Computed values

According to harmonic transition-state theory on rev-vdW-DF2, the reaction CF2CO* → CFCO* + F* on Ru(0001) (remark: this method missed its lab check on barriers) has a log10(k1/s⁻¹), forward step, T = 200 °C of 9.3, a log10(k1/s⁻¹), forward step, T = 300 °C of 10.0, a log10(k1/s⁻¹), forward step, T = 400 °C of 10.4, a log10 of the reverse reaction rate per site in s⁻¹ at unit coverages and 300 °C of 2.3 and a log10 γ at 300 °C, γ = reaction probability per gas-surface collision of 0.0. At the harmonic transition-state theory on rev-vdW-DF2 level, the reaction BHOH* → BH* + OH* on Mo(110) (remark: this method missed its lab check on barriers) shows a log10(k1/s⁻¹), forward step, T = 200 °C of 2.7, a log10(k1/s⁻¹), forward step, T = 300 °C of 4.4, a log10(k1/s⁻¹), forward step, T = 400 °C of 5.7 and a log10 of the reverse reaction rate per site in s⁻¹ at unit coverages and 300 °C of 3.8.